Calculated properties

According to r²SCAN, Co–Fe–Ta–B metallic glass (58 at.% Co, 26 at.% Fe, 6 at.% Ta and 10 at.% B) (remark: a learned potential made the glass) has a mass density of 9.115 g cm⁻³, a mean number of nearest neighbours of 12.5, an average bond distance of 2.511 angstrom and an energy of formation of 0.0296 eV per atom.
According to r²SCAN with HSE06's shift, a-Si-O-N (N/(N+O) = 0.3) (remark: a learned potential made the glass) has a calculated band gap energy by the Tauc method of 5.15 eV and a n (λ = 633 nm) of 1.631.
According to r²SCAN+rVV10, a-Si-Ca-O-N (cation ratio Si:Ca = 90:10, N/(N+O) = 0.15) (remark: a learned potential made the glass) has a mass density of 2.538 g cm⁻³, an elastic modulus (E) of 86.9 GPa, an avg. CN of cations of 4.19, an average bond distance of 1.765 angstrom and an energy of formation of -2.66 eV per atom.
At the a learned potential level, amorphous Al40.5Y36Si23.5 oxide shows a mass density of 3.687 g cm⁻³, a number density n of 77.07 atoms/nm³ and a cation coordination number (average) of 5.065.
At the r²SCAN+rVV10 level, a-Ge–As–Te–Se (17 at.% Ge, 18 at.% As, 33 at.% Te and 32 at.% Se) (remark: a learned potential made the glass) shows a mass density of 4.829 g cm⁻³, an elastic modulus (E) of 16.8 GPa, a mean number of nearest neighbours of 2.53, an average bond distance of 2.524 angstrom and an energy of formation of -0.0284 eV per atom.
At the r²SCAN+rVV10 level, a-SiBAlOx (Si:B:Al = 50:45:5) (remark: a learned potential made the glass) shows a mass density of 2.112 g cm⁻³, an elastic modulus (E) of 49.1 GPa, an avg. CN of cations of 3.56, an average bond distance of 1.530 angstrom and an energy of formation of -2.79 eV per atom.
At the r²SCAN+rVV10 level, a-ZnSiSnOx (Zn:Si:Sn = 56:30:14) (remark: a learned potential made the glass) shows a mass density of 4.615 g cm⁻³, an elastic modulus (E) of 82.7 GPa, an avg. CN of cations of 4.42, an average bond distance of 1.908 angstrom and an energy of formation of -2.10 eV per atom.
At the r²SCAN+rVV10 level, a-Si-O-N (N/(N+O) = 0.32) (remark: a learned potential made the glass) shows a mass density of 2.575 g cm⁻³, an elastic modulus (E) of 124 GPa, an avg. CN of cations of 4.00, an average bond distance of 1.670 angstrom and an energy of formation of -2.24 eV per atom.
At the r²SCAN with HSE06's shift level, a-SbSeS (atomic ratio Sb:Se:S = 40:10:50) (remark: a learned potential made the glass) shows a n (λ = 1550 nm) of 2.844.
At the r²SCAN+rVV10 level, a-Ge–Te (21 at.% Ge and 79 at.% Te) (remark: a learned potential made the glass) shows a mass density of 5.487 g cm⁻³, an elastic modulus (E) of 20.0 GPa, a mean number of nearest neighbours of 2.56, an average bond distance of 2.719 angstrom and an energy of formation of 0.0829 eV per atom.
According to r²SCAN with HSE06's shift, amorphous Ge17Se40Te23S20 (remark: a learned potential made the glass; this method failed a lab check: Tauc gap, between like materials) has a calculated band gap energy by the Tauc method of 1.35 eV.
According to r²SCAN, a-Ge–As–Te–S (27 at.% Ge, 41 at.% As, 20 at.% Te and 12 at.% S) (remark: a learned potential made the glass) has a low-frequency dielectric constant of 17.6.
At the r²SCAN with HSE06's shift level, a-ZrBiTeOx (Zr:Bi:Te = 50:41:9) (remark: a learned potential made the glass) shows a calculated band gap energy by the Tauc method of 3.71 eV and a n (λ = 633 nm) of 2.256.
At the r²SCAN level, amorphous Mo47B40Al13 (remark: a learned potential made the glass) shows a mass density of 7.445 g cm⁻³, a mean number of nearest neighbours of 11.3, an average bond distance of 2.547 angstrom and an energy of formation of -0.101 eV per atom.
At the r²SCAN+D3 level, amorphous As24Ge11.5Se38.1Te26.4 (remark: a learned potential made the glass) shows a ΔEf of -0.0227 eV per atom.
According to r²SCAN, amorphous Ge36Sn9Se55 (remark: a learned potential made the glass) has a low-frequency dielectric constant of 19.9.
According to r²SCAN+rVV10, a-SiCN (atomic ratio Si:C:N = 25:65:10, density 3.108 g/cm³) (remark: a learned potential made the glass) has an elastic modulus (E) of 367 GPa, a mean number of nearest neighbours of 3.69, an average bond distance of 1.696 angstrom, an energy of formation of 0.304 eV per atom and a mean normal stress (positive in compression) of 11 GPa.
At the r²SCAN level, amorphous Si62N38 at 2.305 g/cm³ (remark: a learned potential made the glass) shows a low-frequency dielectric constant of 11.4.
According to r²SCAN with HSE06's shift, a-Ge–Te–Se (15 at.% Ge, 50 at.% Te and 35 at.% Se) (remark: a learned potential made the glass) has a n (λ = 1550 nm) of 3.505.
According to r²SCAN with HSE06's shift, amorphous silicon germanium zirconium oxide (Si₀.₅₈Ge₀.₃Zr₀.₁₂O₂) (remark: a learned potential made the glass) has a calculated band gap energy by the Tauc method of 6.06 eV and a n (λ = 633 nm) of 1.575.
According to r²SCAN with HSE06's shift, amorphous Ge32P12S38Te18 (remark: a learned potential made the glass) has a n (λ = 1550 nm) of 2.996.
According to HSE06, a-Ge–Si–S (7 at.% Ge, 20 at.% Si and 73 at.% S) (remark: a learned potential made the glass) has a calculated electronic gap not counting tail states of 3.67 eV.
According to r²SCAN with HSE06's shift, a-AlYSiBOx (Al:Y:Si:B = 37:25:24:14) (remark: a learned potential made the glass) has a calculated band gap energy by the Tauc method of 6.29 eV and a n (λ = 633 nm) of 1.691.
At the r²SCAN with HSE06's shift level, a-As–Sb–Te (15 at.% As, 35 at.% Sb and 50 at.% Te) (remark: a learned potential made the glass) shows a n (λ = 1550 nm) of 4.949.
At the r²SCAN with HSE06's shift level, a-GaInSnZnOx (Ga:In:Sn:Zn = 29:29:29:13) (remark: a learned potential made the glass) shows a n (λ = 633 nm) of 2.031.
According to r²SCAN, a-Sb–Te–S (44 at.% Sb, 17 at.% Te and 39 at.% S) (remark: a learned potential made the glass) has a low-frequency dielectric constant of 33.5.
At the r²SCAN+rVV10 level, a-BiTeOx (Bi:Te = 61:39) (remark: a learned potential made the glass) shows a mass density of 7.395 g cm⁻³, an elastic modulus (E) of 42.7 GPa, an avg. CN of cations of 4.90, an average bond distance of 2.221 angstrom and an energy of formation of -1.25 eV per atom.
At the r²SCAN level, amorphous Sb40As7Se53 (remark: a learned potential made the glass) shows a low-frequency dielectric constant of 28.1.
At the r²SCAN with HSE06's shift level, a-Sb–Te–S (52 at.% Sb, 9 at.% Te and 39 at.% S) (remark: a learned potential made the glass) shows a n (λ = 1550 nm) of 4.006.
According to r²SCAN, a-ZnGaOx (Zn:Ga = 62:38) (remark: a learned potential made the glass) has a low-frequency dielectric constant of 12.4.
According to r²SCAN, Ni–Ti metallic glass (83 at.% Ni and 17 at.% Ti) (remark: a learned potential made the glass) has a mass density of 8.276 g cm⁻³, a mean number of nearest neighbours of 12.2, an average bond distance of 2.522 angstrom and an energy of formation of -0.140 eV per atom.
At the r²SCAN+rVV10 level, a-Hf-Lu-O-N (cation ratio Hf:Lu = 81:19, N/(N+O) = 0.5) (remark: a learned potential made the glass) shows a mass density of 9.769 g cm⁻³, an elastic modulus (E) of 148 GPa, an avg. CN of cations of 5.75, an average bond distance of 2.157 angstrom and an energy of formation of -2.69 eV per atom.